Computed values

optPBE-vdW run on SnGe2Si2 [Cm] finished: cell volume per atom = 24.7 Å^3/atom